r2SCAN predicts that orthorhombic Zr2Ag2InSn3 (Fmmm) has an average nearest-neighbor distance around Sn (CN = 12) of 3.113 Å.